First-principles data

Pt(111)/wz-AlN(0001)/Pt(111) heterostructure under short-circuit conditions, 8 cation planes thick, fcc Pt strained to fit the film, abrupt single-domain model, with 1/3 H added for each outermost cation at its top interface by r2SCAN+rVV10 (remark: not checked against measurements; an electrode reconstructed) -> polarisation-induced change in mean electron barrier Δφn (both interfaces, up state minus down state) 0.01 eV, energy difference between the two polarisation directions (upward minus downward) 0.59 J/m^2, V_top for equally stable P↑ and P↓ states (first order) -0.22 V
Ru/o-HfO₂/Ru stack in short circuit ((111)-oriented Pca2_1 film, (0001)-oriented metal), 6 cation planes thick, hcp Ru strained to fit the film, abrupt single-domain model, polarization counted from cubic fluorite, with 1/2 O removed and 1/2 N added for each outermost cation at its top interface by RPBE on r2SCAN+rVV10 geometries (remark: not checked against measurements) -> polarisation-induced change in mean electron barrier Δφn (both interfaces, up state minus down state) -0.19 eV, energy difference between the two polarisation directions (upward minus downward) -0.20 J/m^2
wurtzite-phase Al₀.₆₇Sc₀.₃₃N (0001) layer between two grounded Ti-terminated TiN (111) contacts, 8 cation planes thick, ordered alloy with zigzag chains of the rarer cation, rock-salt TiN strained to fit the film, abrupt single-domain model, with Pt in place of the metal of the electrode's first plane at its top interface by PBEsol on r2SCAN+rVV10 geometries (remark: not checked against measurements; the electrode is strained by up to 5.6%; an electrode reconstructed) -> polarisation-induced change in mean electron barrier Δφn (both interfaces, up state minus down state) -0.16 eV, energy difference between the two polarisation directions (upward minus downward) -1.88 J/m^2